DFT results

[LAK with a full core hole on r2SCAN geometries] amorphous InGaZnO4 of low density (5.24 g/cm³), O atom (neighbours Ga at 1.91 Å (which has 4 O), Zn at 1.92 Å (4 O), Ga at 1.94 Å (4 O), Zn at 2.43 Å (4 O); 2.71 Å from the defect) at an O vacancy (charge +2; the missing O was bonded to 2 In and 2 Zn; nearest metals In at 2.0 Å, Zn at 2.2 Å, Zn at 2.3 Å, Ga at 3.4 Å and Ga at 3.8 Å), 1 eV broadening, energy scale calibrated to ZnO's measured peak (remark: such values missed their lab check; a learned potential made the glass; includes a lasting rearrangement of the glass): O K-edge absorption threshold (taken at a cross-section of 0.25 Mb) = 532.32 eV, intensity-weighted mean energy of the O K-edge absorption (528–548 eV) = 538.87 eV, O K-edge XAS peak position (1st of 4 peaks) = 534.2 eV, O K-edge NEXAFS peak energy (2nd peak out of 4) = 538.7 eV, hν at O K-edge XAS peak 3 of 4 = 542.4 eV, O K-edge XANES peak energy (peak 4 of 4) = 545.0 eV